DFT results

KBC2O6 in C2, no. 5 was studied in r2SCAN, where its net magnetic moment equals 0.00 μB/atom.